Computed values

formula	system	method	remark	binding energy, positive = bound, referenced to 2 separate H interstitial atoms 4.9 Å into the amorphous InGa₃Zn₂O₈, at E_F = E_V(a-InGa₃Zn₂O₈) [eV]
vacant Ga site holding 2 added H near the interface between amorphous HfO₂ and the amorphous InGa₃Zn₂O₈ beneath it	3.0 Å from interface 1 on the amorphous InGa₃Zn₂O₈ side	HSE	one site in one model; the defect moves or rebonds away from this site; includes a wider rearrangement of the stack; the passivant doesn't stay bonded at the defect; an unsure charge correction; not checked against measurements	-1.92